Simulation summary

amorphous ternary oxide containing indium and gallium in a mole ratio of 2 to 1, O atom (bonded to 2 In and 1 Ga; 3.32 Å from the defect) at an O vacancy holding one H (charge -1; as H on metal; the missing O was bonded to 2 In and 1 Ga; nearest metals Ga at 1.9 Å, In at 2.2 Å, In at 2.3 Å, In at 3.0 Å and In at 3.6 Å)
functional: LAK on r2SCAN geometries
remark: such values missed their lab check; a learned potential made the glass; it may ionize in a larger cell; metals trap two of the electrons, and in HSE06 such forms are almost never as stable as charge +1; includes a lasting rearrangement of the glass
C_Q(¹⁷O): 4.08 MHz

amorphous ternary oxide containing gallium and zinc in a mole ratio of 5 to 1, O atom (bonded to 2 Ga and 1 Zn at 1.80 to 2.07 Å), defect-free, quenched sample 4
functional: HSE06 on r2SCAN geometries
remark: such values missed their lab check; a learned potential made the glass
C_Q(¹⁷O): -4.22 MHz

amorphous ternary oxide containing indium and zinc in a mole ratio of 1 to 3, O atom (bonded to 1 In and 3 Zn; to 1 In and 2 Zn without the defect; 3.43 Å from the defect) at an O vacancy holding one H (charge -1; as H on metal; the missing O was bonded to 1 In and 3 Zn; nearest metals Zn at 1.9 Å, Zn at 2.0 Å, Zn at 2.1 Å, In at 2.2 Å and Zn at 3.1 Å)
functional: r²SCAN
remark: such values missed their lab check; a learned potential made the glass; it may ionize in a larger cell; metals trap two of the electrons, and in HSE06 such forms are almost never as stable as charge +1
C_Q(¹⁷O): 2.55 MHz
quadrupole asymmetry parameter η: 0.81

amorphous ternary oxide containing indium and gallium in a mole ratio of 3 to 1, O atom (bonded to 4 In at 2.12 to 2.52 Å), defect-free, quenched sample 8
functional: HSE06 on r2SCAN geometries
remark: such values missed their lab check; a learned potential made the glass
C_Q(¹⁷O): 2.25 MHz

a-InGaZnO (In:Ga:Zn = 3:1:2), O atom (bonded to 2 In and 2 Ga; 3.72 Å from the defect) at an O vacancy holding two H (charge +2; as one H on metal and a hydroxyl; the missing O was bonded to 4 In; nearest metals In at 2.1 Å, In at 2.3 Å, In at 2.3 Å, In at 2.6 Å and Ga at 3.5 Å)
functional: r²SCAN
remark: such values missed their lab check; a learned potential made the glass
C_Q(¹⁷O): 3.56 MHz
quadrupole asymmetry parameter η: 0.46

a-InGaZnO (In:Ga:Zn = 2:1:1), O atom (bonded to 3 In and 1 Ga; 2.92 Å from the defect) at an O vacancy with one H 2.1 Å away (charge -1; as H on metal; the missing O was bonded to 2 In and 1 Ga; the metals nearest to the vacant site are Ga at 1.5 Å, In at 1.7 Å, In at 2.3 Å, Ga at 3.8 Å and In at 3.9 Å)
functional: HSE06 on r2SCAN geometries
remark: such values missed their lab check; a learned potential made the glass; metals trap two of the electrons, and in HSE06 such forms are almost never as stable as charge +1
C_Q(¹⁷O): 1.55 MHz

amorphous ternary oxide containing gallium and zinc in a mole ratio of 1 to 5, O atom (bonded to 4 Zn; 3.12 Å from the defect) at an O vacancy holding one H (charge +1; as H on metal; the missing O was bonded to 5 Zn; nearest metals Zn at 1.9 Å, Zn at 2.3 Å, Zn at 2.3 Å, Zn at 2.4 Å and Zn at 2.7 Å)
functional: HSE06 on r2SCAN geometries
remark: such values missed their lab check; a learned potential made the glass
C_Q(¹⁷O): 3.13 MHz

amorphous In-Ga oxide (In:Ga = 1:5), O atom (bonded to 1 In and 2 Ga; to 1 In and 3 Ga without the defect; 3.62 Å from the defect) at interstitial H (charge -1; as a hydroxyl; nearest metals Ga at 2.2 Å, In at 2.6 Å, Ga at 2.8 Å, Ga at 2.8 Å and Ga at 3.1 Å)
functional: r²SCAN
remark: such values missed their lab check; a learned potential made the glass; metals trap two of the electrons, and in HSE06 such forms are almost never as stable as charge +1; includes a lasting rearrangement of the glass
C_Q(¹⁷O): 5.61 MHz
quadrupole asymmetry parameter η: 0.18

a-InGaZnO (In:Ga:Zn = 4:1:1), O atom (bonded to 4 In; 2.53 Å from the defect) at interstitial H (charge -1; as H on metal; nearest metals In at 1.8 Å, Zn at 2.0 Å, In at 2.6 Å, Ga at 3.0 Å and Ga at 3.2 Å)
functional: LAK on r2SCAN geometries
remark: such values missed their lab check; a learned potential made the glass; usually not the lowest form at this charge
C_Q(¹⁷O): 1.81 MHz

amorphous In-Ga-Zn oxide (In:Ga:Zn = 1:4:1), O atom (bonded to 2 Ga and 1 Zn; 3.74 Å from the defect) at interstitial H (charge -1; as a hydroxyl; nearest metals Ga at 2.4 Å, Zn at 2.5 Å, Ga at 2.8 Å, In at 2.8 Å and Zn at 3.0 Å)
functional: HSE06 on r2SCAN geometries
remark: such values missed their lab check; a learned potential made the glass; metals trap two of the electrons, and in HSE06 such forms are almost never as stable as charge +1
C_Q(¹⁷O): 4.57 MHz

a-In₂O₃, O atom (bonded to 3 In; 2.18 Å from the defect) at interstitial H (charge -1; as a hydroxyl; nearest metals In at 2.6 Å, In at 2.7 Å, In at 2.7 Å, In at 2.9 Å and In at 3.5 Å)
functional: LAK on r2SCAN geometries
remark: such values missed their lab check; a learned potential made the glass; it may ionize in a larger cell; metals trap two of the electrons, and in HSE06 such forms are almost never as stable as charge +1; includes a lasting rearrangement of the glass
C_Q(¹⁷O): 4.09 MHz

amorphous Ga2O3, O atom (bonded to 3 Ga; 3.69 Å from the defect) at an O vacancy holding one H (charge +1; as H on metal; the missing O was bonded to 3 Ga; nearest metals Ga at 1.9 Å, Ga at 1.9 Å, Ga at 2.2 Å, Ga at 3.2 Å and Ga at 3.4 Å)
functional: HSE06 on r2SCAN geometries
remark: such values missed their lab check; a learned potential made the glass
C_Q(¹⁷O): 6.96 MHz